Simulation summary

* Al2 In1 N5 Sc2 (#166): PBEsol static dielectric constant ε0 35